Computed values

PBE0-D3(BJ)/SMD//B3LYP-D4 gives Si-O bond breaking by HF2⁻ (aqueous, SiO_xN_y cluster model Si(OSiH3)2(NH2)-OSiH3) (3 additional explicit water molecules, 1 M etchant, associative mechanism) (remark: this method missed its lab check) a G(reactant complex) − G(separated reactants) at 25 °C of 39.6 kJ mol⁻¹, a Gibbs free energy of the first intermediate (adduct) relative to the separated reactants at 25 °C of -13.2 kJ mol⁻¹, a free energy of the second transition state (formation of the Si–F bond) relative to the isolated reactants at 25 °C of 23.4 kJ mol⁻¹, a second-intermediate free energy referenced to the free reactants (adduct, 25 °C) of -24.6 kJ mol⁻¹, a relative Gibbs energy of TS3 (Si-O scission, 25 °C, separated reactants = 0) of 41.5 kJ mol⁻¹ and a Gibbs free energy of the product complex relative to the separated reactants at 25 °C of -8.9 kJ mol⁻¹.
ωB97M-V/SMD//B3LYP-D4 predicts that the Si(GeH3)F2-GeH3 + H2O2 reaction in water (Si–Ge bond oxidation, cluster model of SiGe) (explicit solvation by 3 extra waters, 1 molar etchant, oxidation in more than one elementary step) (remark: this method missed its lab check) has a G(reactant complex) − G(separated reactants) at 25 °C of 27.5 kJ mol⁻¹, an activation free energy ΔG‡ from the isolated reactants to TS1 at 25 °C (H transfer with formation of the Si-O bond) of 41.2 kJ mol⁻¹, a Gibbs free energy change for forming the intermediate adduct from the separated reactants at 25 °C of 37.9 kJ mol⁻¹, a Gibbs energy of the second transition state relative to the separated reactants (Ge-O forms, Si-Ge breaks, O-O breaks and 2 H transfers, 25 °C) of 76.2 kJ/mol and a Gibbs free energy of the product complex relative to the separated reactants at 25 °C of -451.0 kJ mol⁻¹.
PBE0-D3(BJ)/SMD//B3LYP-D4 predicts that the aqueous cleavage of the B-F bond of [B(OH)3-F]⁻ by acid hydrolysis with H3O⁺ (3 further explicit waters, etchant at 1 mol/L, dissociative path) (remark: this method missed its lab check) has a G(reactant complex) − G(separated reactants) at 25 °C of -17.6 kJ mol⁻¹, a Gibbs energy of the first transition state relative to the separated reactants (B-F breaks and H transfer, 25 °C) of 23.5 kJ/mol, a free energy of the bond-cleaved intermediate (no replacement group bound) with respect to the isolated reactants at 25 °C of -19.8 kJ mol⁻¹, a free energy of the second transition state (B–O bond formation and hydrogen transfer) with respect to the isolated reactants at 25 °C of 16.5 kJ mol⁻¹ and a Gibbs free energy of the product complex relative to the separated reactants at 25 °C of 6.2 kJ mol⁻¹.
LC-ωPBE-D3(BJ)/SMD//B3LYP-D4 predicts that Si-N bond breaking by H2O, with assistance from H3PO4, in the water-solvated Si(OH)3-NHBH2 cluster model of SiBN (with 3 extra water molecules treated explicitly, 1 mol L⁻¹ etchant, direct pathway involving no adduct) (remark: this method missed its lab check) has a G(reactant complex) − G(separated reactants) at 25 °C of 26.5 kJ mol⁻¹, an activation free energy with respect to the isolated reactants at 25 °C (Si–O formation with Si–N scission) of 95.7 kJ mol⁻¹ and a Gibbs free energy of the product complex relative to the separated reactants at 25 °C of -15.3 kJ mol⁻¹.